DFT results

[r²SCAN] amorphous In-Ga-Zn oxide (In:Ga:Zn = 4:2:3), In atom (bonded to 5 O; 3.78 Å from the defect) at an O vacancy (charge +2; the missing O was bonded to 1 Ga and 2 Zn; nearest metals Zn at 2.0 Å, Ga at 2.1 Å, Zn at 2.3 Å, In at 3.5 Å and Ga at 3.6 Å) (remark: such values missed their lab check, which had only other elements; a learned potential made the glass; the sign means little, as η is near 1): ¹¹⁵In nuclear quadrupole coupling constant (C_Q) = -247 MHz, EFG asymmetry parameter η = 0.93
[LAK on r²SCAN geometries] amorphous InGaZnO4, In atom (with a share of the trapped electrons; neighbours O at 2.17, 2.19, 2.26, 2.37 and 2.55 Å; nearest metal Ga at 2.79 Å; 3.07 Å from the defect) at interstitial H (charge -1; as a hydroxyl; nearest metals Ga at 2.6 Å, Zn at 2.6 Å, Zn at 2.8 Å, In at 2.9 Å and In at 3.1 Å) (remark: such values missed their lab check, which had only other elements; a learned potential made the glass; metals trap two of the electrons, and in HSE06 such forms are almost never as stable as charge +1): ¹¹⁵In nuclear quadrupole coupling constant (C_Q) = -240 MHz, EFG asymmetry parameter η = 0.81